Calculated properties

Ga2AlTe4 [C2] | DFT-r2SCAN (remark: doubtful: it includes the strain energy of another functional's geometry) | energy relative to the I-42m order 34.70 meV/atom
Cu$_{2}$ZnZrSe$_{4}$ [C2, No. 5] | DFT-r2SCAN | energy relative to the I-42m order -1.288 meV/atom
BeHgGe$_{2}$As$_{4}$ [P1, No. 1] | DFT-PBEsol | energy relative to the I-42m order 11.14 meV/atom
silver zinc tin sulfide (Ag$_{2}$ZnSnS$_{4}$) [C2, No. 5] | MACE-MPA-0 (machine-learned potential) | energy relative to the I-42m order -15.99 meV/atom